Simulation summary

* MoO6V3 (R3): LDA+U (remark: doubtful) theoretical band gap E_g 0.24 eV
* fluorite-type NiSi2, sheared by +4.5% between the [110] and [001] axes: LDA average DOS within approximately ±0.2 eV of the Fermi level 0.305 states/eV per atom, mean Fermi speed 6.453 10⁵ m/s, ΔE vs. the undeformed cell 6.673 meV atom⁻¹, tangential stress 3.705 GPa